PBE run on Al4GeO8 (001) surface [C2/m, No. 12], 7.6 Å thick film (remark: doubtful: it includes the strain energy of another functional's geometry) finished: E_surf = 1.5 J/m2
PBE+D3(BJ) run on ordered AlP0.2As0.6Sb0.2 (11-20) surface [R3m, No. 160], 8.1 Å thick film (remark: doubtful: it includes the strain energy of another functional's geometry) finished: E_surf = 0.9 J/m2